Simulation summary

TiCu2Ge [P4/mmm], neutral O interstitial, 32-atom cell by DFT-r2SCAN => mean density of states in a window of roughly ±0.4 eV centred on EF 0.435 states/eV per atom
La1 Lu3 O6 [#8] by PBEsol+D3(BJ) => calculated bandgap energy 3.38 eV
La2 O2 Sn3 Y4 [#139], neutral yttrium on the tin site (9-fold site), supercell of 33 atoms by DFT-HSE06 => mean density of states in a window of roughly ±0.4 eV centred on EF 0.426 states/eV per atom
Cu1 Ga5 Ti4 [#83] by DFT-PBEsol => softest optical mode frequency at q = 0 (negative if unstable) 93.25 1/cm
Hf1 Pt9 Zn2 [#123] by vdW-DF2 => mean density of states in a window of roughly ±0.4 eV centred on EF 0.819 states/eV per atom
Ag5Al, (11-20) film, about 9 Å thick ({110} on the underlying cubic axes), with Pd for the outermost Ag by DFT-PBEsol (remark: doubtful: a label or description may not fit the structure that was computed) => dNN between a substituted site and the rest of the film 2.410 Å
V [Im-3m], (111) surface, 16.2 Å film by HSE12 (remark: doubtful: it includes the strain energy of another functional's geometry) => surface energy σ 2.83 J m-2 [observed: V (bcc, Im-3m): mean surface energy 2.5 J/m²]
Ca1 Cu2 Si1 [#194], substitutional platinum on the copper site, 1-in-16 replacement by optB88-vdW => mean density of states in a window of roughly ±0.4 eV centred on EF 0.363 states/eV per atom
HgZn2SeTe2 [Cm] by DFT-r2SCAN => enthalpy of formation -0.48 eV atom⁻¹
Ba1 Se3 [#7], neutral barium monovacancy, Se-rich case, periodic cell with 32 atoms by PET-OMat-S (machine-learned potential) => E_f 1.28 eV
Au1 O3 Sc1 [#65], neutral lithium in an interstitial position, supercell of 30 atoms by AM05 => net spin magnetisation per cell 1 μ_B, largest on-site spin moment 0.409 μ_B
Ge2Sb4SeTe7 [Cm], Sn substituting for Sb (site 1 of 4), 1 in 12 by r²SCAN+rVV10 => calculated HOMO-LUMO gap 0.000 eV
Li1 S1 Sb1 [#11] by DFT-r2SCAN => V/N 23.5 Å³ per atom
Mg1 O6 Ti3(11-20) surface [#148], 7.7 Å slab by HISS => calculated bandgap energy 1.31 eV
Fe6 Ir1 Ru2 [#71] by DFT-HSE06 => mean density of states in a window of roughly ±0.4 eV centred on EF 0.537 states/eV per atom, spin polarisation near the Fermi level -18.36 %, largest on-site spin moment 3.171 μ_B
ilmenite-type ZnSiO3, substitutional platinum on the zinc site, doped with 7.14% platinum by MVS => net spin magnetisation per cell 2.033 μ_B, largest on-site spin moment 1.518 μ_B
BaPtGe [P213], K substituting for Ba, 12.5% K by DFT-PBEsol => mean density of states in a window of roughly ±0.4 eV centred on EF 0.362 states/eV per atom
ordered PtNiGe1.25Si0.75 [#8], neutral platinum on the germanium site (site 1 of 4), 32-atom supercell, referenced to the pure elements by DFT-r2SCAN => E_f 0.64 eV
Pt3 Rh1(10-10) surface [#166], 7.9 Å slab by DFT-r2SCAN => E_vac − EF 5.45 eV
MnNi5Zn6 [Immm], (001) surface, 16.9 Å film by DFT-PBEsol => surface energy σ 1.86 J m-2
Ag3GeS4 [I-42m], neutral He interstitial, 32-atom cell, from the pure elements by PET-OMAD-S (machine-learned potential) => E_f 0.77 eV
Al1 In2 N3(10-10) surface [#164], 8.2 Å slab by DFT-HSE06 => E_vac − EF 5.08 eV
Ag1 Bi3 Br2 O4(110) surface [#38], 5.9 Å slab by vdW-DF3-opt1 (remark: doubtful: it includes the strain energy of another functional's geometry) => surface energy σ 0.71 J m-2
SrIn2I4 [C2/m], (100) surface, 18.2 Å film by mBEEF => conduction band minimum below the vacuum level 3.27 eV
ordered Sc0.5Al0.5N [#10], neutral scandium monovacancy (site 2 of 3), supercell of 32 atoms by r²SCAN+rVV10 (remark: doubtful: the moment doesn't fit the electron count, so bands are partly filled on this k-mesh) => net spin magnetisation per cell 2.446 μ_B, largest on-site spin moment 0.542 μ_B
As4 Ca2 Ni3 Ti1 [#21], substitutional lead on the arsenic site (site 3 of 3), 1-in-12 replacement by HSEsol (remark: doubtful: the average over energy may be far from the value at the Fermi level itself, and can even change the other way) => mean density of states in a window of roughly ±0.4 eV centred on EF 0.282 states/eV per atom
Al2 Ru1 [#70], substitutional molybdenum on the ruthenium site, 1-in-8 replacement by DFT-PBEsol (remark: doubtful) => net spin magnetisation per cell 0.418 μ_B, largest on-site spin moment 0.142 μ_B
ordered Cd0.25Hg0.25Zn0.5Se0.875S0.125 [#6] by vdW-DF (remark: doubtful: it includes the strain energy of another functional's geometry) => E_mix (ref. CdHgZn2S4 and CdHgZn2Se4, both R3m) -2.538 meV atom⁻¹
O1 Sr1 Y1 [#2], neutral strontium monovacancy (12-fold site), supercell of 36 atoms by HSE12s => mean density of states in a window of roughly ±0.4 eV centred on EF 0.628 states/eV per atom
Al1 Y1 [#221] by r²SCAN-L => mean density of states in a window of roughly ±0.2 eV centred on EF 0.342 states/eV per atom, Fermi velocity averaged over the Fermi surface 5.699 10⁵ m/s
ordered Sr3Si0.75Ge0.25O [#6] by DFT-HSE06 => calculated bandgap energy 0.84 eV
Au1 V1(010) surface [#11], 6.9 Å slab by HSEsol+SOC (remark: doubtful: it includes the strain energy of another functional's geometry) => surface energy σ 1.65 J m-2